According to PBEsol on HSE06 geometries, a defect pair of lithium substituting for aluminum and silicon substituting for aluminum (Li_Al–Si_Al) in aluminum nitride (AlN) (charge 0, spin 1/2, about C1 symmetry, nucleus: N with 4 Al at 1.89 to 1.91 Å, 2.89 Å from the atom with the most spin) has a ¹⁴N isotropic hyperfine coupling constant of 2.33 MHz, an axial part b of the ¹⁴N hyperfine interaction (A∥ = a_iso + 2b) of 2.61 MHz, a CQ(¹⁴N) of 0.23 MHz and a site spin magnetisation (Voronoi-cell integration) of 0.049 electrons.
At the HSE06 level, a defect pair of carbon substituting for boron and antisite nitrogen on the boron sublattice (C_B–N_B) in h-boron nitride (space group P6_3/mmc) (at the measured lattice, charge 0, spin 1/2, about C1 symmetry, nucleus: N with 1 C at 1.28 Å and 1 B at 1.44 Å, 2.21 Å from the atom with the most spin) shows a ¹⁴N isotropic hyperfine coupling constant of 33.9 MHz, an axial part b of the ¹⁴N hyperfine interaction (A∥ = a_iso + 2b) of 3.66 MHz, a CQ(¹⁴N) of -4.10 MHz, an EFG asymmetry parameter η of 0.21, a site spin magnetisation (Voronoi-cell integration) of 0.058 electrons and a local s-channel spin population (PAW-sphere projection) of 0.011 electrons.